Calculated properties

GFN1-xTB (tight binding) predicts that NbW$_2$Mo$_3$S$_6$Se$_6$ (P$\bar{6}$2m) (+3% uniaxial strain along [0001], other dimensions held) has a N(E) within ~0.4 eV of E$_F$ of 0.294 states/eV per atom, a strain-induced change in total energy of 3.429 meV atom⁻¹ and an axial stress under uniaxial loading (tensile positive) of 1.878 GPa.
MACE-MPA-0 (machine-learned potential) predicts that ordered Zr$_{0.5}$Ti$_{0.5}$Si (Pmm2) has a formation enthalpy of -0.55 eV per atom.